{"compound": "ZrO2:Cr (Pca2₁, 6.25% cation-site substitution, 1.56% of O sites vacant for charge balance)", "system": "fully relaxed, one Zr30Cr2O63 SQS, uniform shift-across (SA) switching path through Pbcm, O passing through the cation planes", "method": "r2SCAN+rVV10", "average anion displacement relative to the cations [angstrom]": 0.768, "mean effective charge of an anion over its switching displacement [e]": -2.03}
{"compound": "an isolated pair of neutral Ga and Cd atoms", "system": "lowest electronic state found, relative to the separate atoms", "method": "scalar-relativistic LDA", "remark": "not checked against measurements", "interaction energy ΔE_int at 2.2 Å [eV]": -0.022, "interaction energy ΔE_int at 2.4 Å [eV]": -0.534, "interaction energy ΔE_int at 2.6 Å [eV]": -0.686}
{"compound": "surface reaction Al(N(CH3)2)(CH3)(ads) → Al(CH3)(ads) + N(CH3)2(ads) on the Al termination of Al3Ti(110)", "method": "RPBE//rev-vdW-DF2", "activation barrier relative to the adsorbed reactant [eV]": 0.71}
{"compound": "rutile-type TiO2 with 1 substitutional Mg on the Ti sublattice and 1 vacancy on the O sublattice per 8-formula-unit cell", "system": "lowest-energy arrangement considered, -2% biaxial epitaxial strain, (110) film, space group Cm, No. 8", "method": "GGA-PBEsol", "remark": "not checked against measurements; for one orientation of the dopants", "strain-induced energy change ΔE from the zero-stress state [meV per formula unit]": 38.3, "average in-plane normal stress (positive in tension) [GPa]": -9.9}
{"compound": "P42/nmc ZrO2 containing 6.25 cation% Sc, compensating O vacancies on 1.56% and further uncompensated O vacancies on 3.12% of the O sites", "system": "zero stress, one Zr30Sc2O61 special quasirandom structure (SQS)", "method": "r2SCAN+rVV10", "remark": "not checked against measurements", "min(apc, bpc, cpc) [angstrom]": 5.073, "intermediate axis length of the pseudocubic unit cell [angstrom]": 5.075, "longest pseudocubic lattice constant [angstrom]": 5.168}
{"compound": "gaseous Hf(NMe2)(OH)⁺", "system": "doublet, cation of: (dimethylamido)(hydroxo)hafnium", "method": "ωB97X-D3(BJ)", "ZPE [eV]": 2.604}
{"compound": "gas-phase reaction SnMe(NH2)3 → Sn(NH2)3 + Me", "method": "a collision-limit estimate on CCSD(T)//PBE0-D3(BJ)", "remark": "not checked against measurements", "maximum possible log10 k∞ at 200 °C, k∞ in s⁻¹": -12.7, "maximum possible log10 k∞ at 300 °C, k∞ in s⁻¹": -7.3, "maximum possible log10 k∞ at 400 °C, k∞ in s⁻¹": -3.6}
{"compound": "amorphous Ga2O3", "system": "O atom (bonded to 3 Ga; 2.51 Å from the defect) at an O vacancy (charge +2; the missing O was bonded to 4 Ga; nearest metals Ga at 2.1 Å, Ga at 2.2 Å, Ga at 2.3 Å, Ga at 2.4 Å and Ga at 3.3 Å)", "method": "r²SCAN", "remark": "not checked against measurements; a learned potential made the glass; without the cell's charged background, about 0.2 eV higher per unit of positive charge; with the core hole its sign may differ", "initial-state O 1s core-level binding energy shift relative to the O average in the defect-free film [eV]": 0.66, "O 1s binding energy shift in the initial-state approximation, relative to the same atom without the defect [eV]": 0.66}